{"formula": "hexagonal SnNi₃", "case": "(0001) slab, thickness t = 6.4 Å", "xc": "PET-MAD-S 1.6 (machine-learned potential)", "E_surf [J/m²]": 1.63}